DFT results

With ωB97X-D3(BJ), we obtain for the transition state for gas-phase ligand exchange between SiCl(CH3)3 and GeH4 to give SiH(CH3)3 and GeH3Cl (reaction path with spin multiplicity 1) a magnitude of the imaginary frequency of 197 cm-1, a Si-Ge distance (additional bond between the two reactants) of 3.02 Å, a Si-Ge Mayer bond order (additional bond between the two reactants) of 0.18 and a total Hirshfeld charge on the first reactant's atoms of -0.12 e.
With hybrid DFT (HSE06), we obtain for an O vacancy near the interface of amorphous SiO2 on β-Ga2O3(-201) (2.9 Å into the β-Ga2O3 from interface 1, at a site bonded to 4 Ga) (remark: one site in one model; not converged with the cell's size; this method missed its lab check) a transition level above valence band of amorphous SiO2 (0/-2) of 4.56 eV and a transition level below conduction band of amorphous SiO2 (0/-2) of 2.91 eV.
Calculations on the reaction Rh(CH2CHCHCH2)(Cp)* → Rh(Cp)* + CH2CHCHCH2* on Rh(111) precovered with 10.2 O per nm² (cell cross-section 1.57 nm^2) with r2SCAN+rVV10//rev-vdW-DF2 (remark: the same calculation in rev-vdW-DF2 missed its lab check on clean surfaces' barriers; an adsorbate's ring lies on the surface, and has nearly left its metal; DFT didn't follow the whole path; the slab's lower magnetic state isn't used) yield an activation barrier from the adsorbed reactant of 1.70 eV.
With r2SCAN on HSE06 geometries, we obtain for B_Mg-Na_Mg in B1 magnesia (charge -1, spin 1/2, about Cs symmetry, nucleus: Mg with 6 O at 2.05 to 2.13 Å and 1 B at 2.53 Å, 2.53 Å from the atom with the most spin, mean of 2 alike) (remark: the isotropic part lacks core polarization) an isotropic ²⁵Mg hyperfine coupling a of -4.47 MHz and an axial ²⁵Mg hyperfine coupling b (A∥ = a + 2b) of -0.12 MHz.
Calculations on O-covered diamond(100) at 7.9 O atoms/nm², starting from the clean (2×1) symmetric-dimer surface (1.01 nm^2 surface supercell) with rev-vdW-DF2//r2SCAN+rVV10 (remark: a rebuilt layer, which a real surface needn't reach; r2SCAN+rVV10 missed its lab check on level shifts; r2SCAN+rVV10's magnetism here may be an artefact) yield a shift of the vacuum level from the unmodified surface (against the potential deep in the slab) of 1.73 eV.
With transition-state theory on HSE06-D3(BJ)//r2SCAN+rVV10 with a ωB97M-V cluster correction, we obtain for the reaction Si-H* + BCl3 → Si-Cl* + BHCl2 (ligand's swap with surface hydrogen) on 2×1-reconstructed Si(100) surface with each dimer atom capped by a single hydrogen atom (slab area 1.18 nm² per cell) (remark: not checked against measurements) a log10 of the rate of crossing the barrier in s⁻¹ (from the gas at 1 Torr, per free site, 100 °C) of -4.4, a log10 of the rate of crossing the barrier in s⁻¹ (from the gas at 1 Torr, per free site, 200 °C) of -3.2, a log10 of the rate of crossing the barrier in s⁻¹ (from the gas at 1 Torr, per free site, 300 °C) of -2.4, a log10 of the rate of crossing the barrier in s⁻¹ (from the gas at 1 Torr, per free site, 400 °C) of -1.8, a log10 of the rate constant of crossing the barrier in s⁻¹ (from the adsorbed state, 100 °C) of 2.2 and a log10 of the rate constant of crossing the barrier in s⁻¹ (from the adsorbed state, 200 °C) of 4.2.
Calculations on the reaction HF(g) → F(surface) + 1/2 H2(g) on F/Ru(10-10) with 2.2 F atoms nm⁻² adsorbed on the originally clean surface (0.92 nm^2 surface supercell) with rev-vdW-DF2//r2SCAN+rVV10 (remark: r2SCAN+rVV10 missed its lab check; not fully relaxed; r2SCAN+rVV10's magnetism here may be an artefact) yield a mean reaction energy (from zero up to this coverage) of -0.65 eV.
Calculations on the aqueous cleavage of the In-N bond of In(OH)2(H2O)-NHIn(OH)2(H2O) (a cluster model of InN) by H2O2 (keeping its O-O bond) (explicit solvation by 3 further H2O, 1 mol dm⁻³ etchant, mechanism in which the metal first coordinates the new ligand) with ωB97M-V/SMD//B3LYP-D4 (remark: this method missed its lab check; the change with temperature is unreliable; the metal has fewer neighbors than in many solids, so may react far more easily than its film; the metal may hold too few waters; ωB97M-V's barriers on metals are below measured ones; forms with a further bridge, which can be much lower, were left out) yield a Gibbs energy barrier at 80 °C (largest rise from the reactants or any minimum reached first) of 60.4 kJ/mol and a log10 of the Eyring rate per bond in s⁻¹ (80 °C, 1 mol/L of etchant) of 3.9.
Calculations on Hf(CH3O)(CH3)(ads) → Hf(CH3)(ads) + CH3O(ads) on mixed-terminated (Hf/N) HfN(100) with rev-vdW-DF2 (remark: this method puts whole depositions too far uphill) yield a reaction energy (each species adsorbed separately) of 1.18 eV.
With HSE06 on r2SCAN geometries, we obtain for a Ga atom (bonded to 4 O at 1.82 to 1.93 Å) in a-InGaO (In:Ga = 1:5) (undefected host, quenched structure no. 7) (remark: such values missed their lab check; a learned potential made the glass; the sign means little, as η is near 1) a quadrupole coupling C_Q of ⁷¹Ga of 22.8 MHz.
Calculations on the reaction Si-O-H* + SiMe3(NMe2) → Si-O-SiMe3* + HNMe2 (next cycle's ligand exchange; following O-H* + SiCl4 → O-SiCl3* + HCl and then O-SiCl3* + H2O → O-SiCl2(OH)* + HCl and then O-SiCl2(OH)* + H2O → O-SiCl(OH)2* + HCl and then O-SiCl(OH)2* + H2O → O-Si(OH)3* + HCl; the grafted Si is bonded to one O of the surface) on α-cristobalite SiO2(101) with a single-silanol density of 4.9 nm⁻² (slab area 1.63 nm² per cell) with HSE06-D3(BJ)//r2SCAN+rVV10 (remark: not checked against measurements) yield an adsorption energy before reaction (negative if bound) of -0.98 eV, a reaction energy (from the separated reactants to the separated products) of -1.01 eV, a reaction energy (from the separated reactants to the separated products, at the best site found) of -1.07 eV, a reaction energy (from the separated reactants to the adsorbed products, before desorption) of -1.34 eV and a desorption energy of the gaseous product of 0.33 eV.
With DD-PBE0 on HSE06 geometries, we obtain for Sc_Hf-V_O in ferroelectric orthorhombic hafnium dioxide (charge +2, spin 1/2, on the O site with 3 Hf at a mean 2.10 Å, about C1 symmetry, nucleus: Hf with 7 O at 2.09 to 2.20 Å, 2.15 Å from the atom with the most spin) (remark: the electron may be partly the host's own; the isotropic part lacks core polarization) an isotropic ¹⁷⁷Hf hyperfine coupling a of -19.1 MHz and an axial ¹⁷⁷Hf hyperfine coupling b (A∥ = a + 2b) of -0.76 MHz.
With DFT (r2SCAN), we obtain for a Sn_i center in zirconium diboride (P6/mmm, #191) (remark: not checked against measurements; may not be converged with the cell's size; it pushes an atom of B off its site) a solution energy (against bulk Sn) of 11.93 eV.
Calculations on an O atom (bonded to 2 In and 2 Zn; 3.23 Å from the defect) at an O vacancy with one H 2.9 Å away (charge -1; as H on metal; the missing O was bonded to 2 Ga and 1 Zn; the metals nearest to the vacant site are In at 2.1 Å, In at 2.1 Å, Zn at 2.2 Å, Zn at 3.3 Å and Ga at 3.4 Å) in amorphous In-Ga-Zn oxide (In:Ga:Zn = 2:1:2) with DFT (r2SCAN) (remark: such values missed their lab check; a learned potential made the glass; it may ionize in a larger cell; metals trap two of the electrons, and in HSE06 such forms are almost never as stable as charge +1; includes a lasting rearrangement of the glass) yield a quadrupole coupling C_Q of ¹⁷O of 2.26 MHz and a field-gradient asymmetry η of 0.83.
With DFT (r2SCAN), we obtain for an O atom (bonded to 4 In; 3.17 Å from the defect) at an O vacancy with one H 2.6 Å away (charge -1; as H on metal; the missing O was bonded to 3 In; the metals nearest to the vacant site are In at 1.6 Å, In at 2.2 Å, In at 2.5 Å, In at 2.8 Å and Ga at 3.0 Å) in a-InGaO (In:Ga = 3:1) (remark: not checked against measurements; a learned potential made the glass; it may ionize in a larger cell; metals trap two of the electrons, and in HSE06 such forms are almost never as stable as charge +1; without the cell's charged background, about 0.2 eV higher per unit of positive charge; with the core hole its sign may differ) an initial-state O 1s binding-energy shift (relative to its element's mean in the defect-free film) of 0.33 eV and an initial-state O 1s binding-energy shift (relative to the same atom without the defect) of 0.27 eV.
With optB88-vdW//rev-vdW-DF2, we obtain for the reaction Ir(cod)(Cp)* → Ir(cod)* + (Cp)* on Ir(111) precovered with 5.6 NH per nm² (1.61 nm² cell, cod: 1,5-cyclooctadiene) (remark: the same calculation in rev-vdW-DF2 missed its lab check on clean surfaces' barriers; the layer has a lower arrangement that the search missed; the search may have missed a lower arrangement of the layer; the saddle is mainly another motion than the bond's breaking) an activation barrier from the adsorbed reactant of 1.73 eV and an energy of the transition state relative to the gas-phase reactant of 0.50 eV.
Calculations on a surface O atom (bonded to 3 Mo, and to Zr of the adsorbate; 0.2 Å above the adsorbate-free surface's top heavy atom; one of 2 alike) beside reacted Zr(NEtMe)4 (split into C9H24N3Zr (on Mo and O) and C3H8N (on Mo)) on O(2×1)/Mo(110) with threefold-hollow adsorption at θ_O = 0.5 (areal coverage of 0.55 per square nanometer) with r2SCAN on r2SCAN+rVV10 geometries (remark: other products may be lower) yield a Bader charge of O (ground state) of -1.19 e, a Bader charge of O (with the core hole, counting its charge) of -0.80 e and a range of the initial-state O 1s shifts over the like atoms (highest less lowest) of 0.07 eV.
Calculations on a Zn atom (bonded to 4 O; 2.52 Å from the defect) at an O vacancy with one H 2.9 Å away (charge -1; as H on metal; the missing O was bonded to 2 In, 1 Ga and 1 Zn; the metals nearest to the vacant site are Ga at 1.6 Å, In at 1.9 Å, Zn at 2.3 Å, In at 2.3 Å and Zn at 3.0 Å) in amorphous indium gallium zinc oxide with an atomic ratio of In:Ga:Zn = 2:1:1 with DFT (r2SCAN) (remark: such values missed their lab check; a learned potential made the glass; it may ionize in a larger cell; metals trap two of the electrons, and in HSE06 such forms are almost never as stable as charge +1) yield a quadrupole coupling C_Q of ⁶⁷Zn of 23.0 MHz and a field-gradient asymmetry η of 0.24.
Calculations on chlorine trapped by the carbon vacancy in vanadium aluminum carbide (P6_3/mmc, #194) with RPBE on rescaled r2SCAN geometries (remark: not checked against measurements) yield a log10 of the vacancies per host atom needed to trap half of the Cl (100 °C) of -24.2, a log10 of the vacancies per host atom needed to trap half of the Cl (400 °C) of -13.6 and a log10 of the vacancies per host atom needed to trap half of the Cl (800 °C) of -8.6.
Calculations on a surface Al atom (bonded to 6 Al, and to Cl of the adsorbate; 0.3 Å above the adsorbate-free surface's top heavy atom) beside the adsorbed product of the step SiH2Cl* → SiH2* + Cl* (earlier: SiH2Cl2 dissociates at its bond to Cl) on bare Al(111) (coverage 0.91 per nm²) with r2SCAN ΔSCF on r2SCAN+rVV10 geometries (remark: its lab check passed, but had no case like this; the product may have lower forms) yield a core-level Al 2p3/2 binding energy (from the Fermi level, calibrated to one measured line) of 72.98 eV, a core-level Al 2p3/2 binding-energy shift (relative to the substrate's own line) of 0.33 eV, an initial-state part of the Al 2p3/2 shift (relative to the substrate's own line) of 0.25 eV and a final-state (screening) part of the Al 2p3/2 shift (relative to the substrate's own line) of 0.08 eV.
With r2SCAN+rVV10, we obtain for (0001)-oriented AlN with NH2 (θ = 0.75) and NH3 (θ = 0.25) preadsorbed on separate top Al atoms, plus HCl adsorbed at an areal density of 6.0 × 10¹⁴ cm⁻² (1.00 nm^2 surface supercell) (remark: the polar slab has an unscreened field) a number of broken back bonds in the cell of 0.
With optB88-vdW on rev-vdW-DF2 geometries, we obtain for an ordered monolayer of the amine C6H7N (R-NH2 → RNH2*, R = phenyl) on clean rutile GeO2 (110) surface (remark: not checked against measurements; sensitive to the slab's thickness; a small difference, which magnifies errors; at one density or more, not every molecule is bonded to the surface) a reaction energy per added molecule (on going from 2.80 to 3.74 per nm², negative if favourable) of -0.9 eV and a reaction energy per added molecule (on going from 3.74 to 4.20 per nm², negative if favourable) of -0.7 eV.
With r2SCAN molecular dynamics, we obtain for the recoil ejection of Pt from the surface of clean Pt(100) surface (single trajectory, 7.418 eV recoil of the topmost Pt atom along the outward surface normal, 8 Pt–Pt bonds to the substrate, cell area 1.23 nm², T = 0 K) a kinetic energy of the Pt along the normal (at 21.64 fs) of 6.73 eV, a kinetic energy of the Pt along the normal (at 39.55 fs) of 5.84 eV, a kinetic energy of the Pt along the normal (at 63.12 fs) of 4.55 eV, a kinetic energy of the Pt along the normal (at 85.58 fs) of 3.37 eV, a kinetic energy of the Pt along the normal (at 118.26 fs) of 2.05 eV and a kinetic energy of the Pt along the normal (at 160.26 fs) of 1.13 eV.
Calculations on In at the Mo(110)/TiN(111) coincidence interface with Ti-terminated TiN (lowest-energy site, one solute atom per 0.98 nm², 14:13 surface unit cell match, twist angle 0.8°, TiN strain 0.2% and -2.7%) with DFT (r2SCAN) (remark: an idealized interface, with no sites tried inside the TiN) yield a shortest In-Ti distance from the solute of 2.75 Å, a shortest In-Mo distance from the solute of 2.80 Å, a shortest In-N distance from the solute of 3.75 Å, a Bader charge of the In solute of -0.48 e, a Hirshfeld magnetic moment of the In solute of 0.00 μB and a Voronoi volume of the In solute of 17.1 Å³.